Cd₅OS₄ (I4̄m2, tetragonal) by LDA → direction-averaged hole mass mh (harmonic mean) 0.225 m_e, arithmetic mean of the Voigt and Reuss shear moduli 16.88 GPa, VRH Young's modulus 47.16 GPa, C11 113.0 GPa, C12 58.92 GPa
Ag₃Cl₄Cu (I4̄2m, tetragonal) by r2SCAN+rVV10 → direction-averaged hole mass mh (harmonic mean) 1.315 m_e
Al₂GaN₄Sc (Cmmm, orthorhombic) by WC → direction-averaged hole mass mh (harmonic mean) 0.597 m_e
AsAu₂PSe₈ (C2, monoclinic) by r2SCAN+D3(BJ) (remark: doubtful) → direction-averaged hole mass mh (harmonic mean) 1.243 m_e
Cs4PdPtH4 (Cmmm) by PBEsol → direction-averaged hole mass mh (harmonic mean) 0.785 m_e, ω_max(Γ) of the simulation cell 1972 cm⁻¹, ΔH_mix relative to Cs₂PdH₂ (I4/mmm) and Cs₂PtH₂ (I4/mmm) -0.389 meV/atom, arithmetic mean of the Voigt and Reuss shear moduli 4.62 GPa, VRH Young's modulus 12.57 GPa, Poisson's ratio (Voigt–Reuss–Hill average) 0.360
GeO₆TiZn₂ (R3, rhombohedral) by HISS → direction-averaged hole mass mh (harmonic mean) 2.981 m_e, arithmetic mean of the Voigt and Reuss shear moduli 114.5 GPa, VRH Young's modulus 295.9 GPa, ω_max(Γ) of the simulation cell 820.5 cm⁻¹, ΔH_mix relative to ZnTiO₃ (R3c) and ZnGeO₃ (R3c) -4.718 meV/atom, Poisson's ratio (Voigt–Reuss–Hill average) 0.292
CdFr₂H₄ (I4/mmm, tetragonal) by PBEsol → direction-averaged hole mass mh (harmonic mean) 0.970 m_e, arithmetic mean of the Voigt and Reuss shear moduli 10.53 GPa, VRH Young's modulus 26.01 GPa, C11 33.00 GPa, C12 12.51 GPa
Mg3VO4 (P2/c) by PBEsol (remark: doubtful) → direction-averaged hole mass mh (harmonic mean) 3.305 m_e
InN₅Sc₃Y (Imm2, orthorhombic) by LDA → direction-averaged hole mass mh (harmonic mean) 0.446 m_e
I₆InNa₂Sc (R3, rhombohedral) by WC (remark: doubtful) → direction-averaged hole mass mh (harmonic mean) 1.316 m_e
AgAlS₄Zn₂ (I4̄2m, tetragonal) by PBEsol → direction-averaged hole mass mh (harmonic mean) 0.531 m_e, arithmetic mean of the Voigt and Reuss shear moduli 28.06 GPa, VRH Young's modulus 75.08 GPa, C11 100.5 GPa, C12 65.21 GPa
Cu₂LaO₄Sc (P3̄m1, trigonal) by r²SCAN (remark: doubtful: two programs disagree under PBEsol) → direction-averaged hole mass mh (harmonic mean) 1.368 m_e
Ag₂FLiO₄S (P4̄2m, tetragonal) by MS-B86bl → direction-averaged hole mass mh (harmonic mean) 1.329 m_e
Al₂As₂Ga₂PSb (P1, triclinic) by r2SCAN+rVV10 → direction-averaged hole mass mh (harmonic mean) 0.211 m_e
Mo₂N₆W (C222, orthorhombic) by BEEF-vdW (remark: doubtful) → direction-averaged hole mass mh (harmonic mean) 0.767 m_e
Ag₂MgS₂Se₂Si (Pc, monoclinic) by HLE16 (remark: doubtful) → direction-averaged hole mass mh (harmonic mean) 1.278 m_e
I₆LaNa₂Rb (R3, rhombohedral) by HLE17 (remark: doubtful) → direction-averaged hole mass mh (harmonic mean) 6.203 m_e
In2Ga3As4Sb (Cm) by r2SCAN+D3(BJ)-ATM → direction-averaged hole mass mh (harmonic mean) 0.067 m_e
In2Ga2AlAs2Sb3 (Cm) by r²SCAN → direction-averaged hole mass mh (harmonic mean) 0.082 m_e, ω_max(Γ) of the simulation cell 322.4 cm⁻¹, ΔH_mix relative to Ga₄AlAs₂Sb₃ (Cm) and In₄AlAs₂Sb₃ (Cm) 4.529 meV/atom
CsO₄Rb₃ (C2, monoclinic) by r²SCAN (remark: doubtful) → direction-averaged hole mass mh (harmonic mean) 7.158 m_e
CdH₆Sr₂ (Fm3̄m, cubic) by r2SCAN+D3(BJ) → direction-averaged hole mass mh (harmonic mean) 0.305 m_e
AgAuBeS₄Si (I4̄, tetragonal) by r²SCAN → direction-averaged hole mass mh (harmonic mean) 1.008 m_e, ω_max(Γ) of the simulation cell 514.3 cm⁻¹
Ga₂STe (R3m, rhombohedral) by LDA → direction-averaged hole mass mh (harmonic mean) 0.387 m_e
AgAsO3 (C2/m) by mBJ (remark: doubtful) → direction-averaged hole mass mh (harmonic mean) 1.517 m_e